- HgGa$_{2}$S$_{4}$ (No. 40): SevenNet-l3i5 (machine-learned potential) ΔE$_{f}$ -0.50 eV atom⁻¹
- ReTe$_{2}$ (No. 194): MACE-MPA-0 (machine-learned potential) (remark: doubtful: it includes the strain energy of another functional's geometry) ΔE$_{f}$ 0.22 eV atom⁻¹
- Tl$_{2}$SbBr (No. 187): LDA ΔE$_{f}$ -0.31 eV atom⁻¹
- TiMoS$_{3}$Se (No. 156): PBE+D3(BJ) ΔE$_{f}$ -1.05 eV atom⁻¹
- LiGaVO$_{4}$ (No. 15): PBE+U ΔE$_{f}$ -2.38 eV atom⁻¹
- MnFe$_{4}$Ni$_{5}$ (No. 10): MACE-MPA-0 (machine-learned potential) ΔE$_{f}$ -0.05 eV atom⁻¹
- HgBe$_{3}$S$_{4}$ (No. 156): PBE ΔE$_{f}$ -0.70 eV atom⁻¹
- Al$_{2}$B$_{2}$N$_{3}$P (No. 156): PBEsol ΔE$_{f}$ -0.87 eV atom⁻¹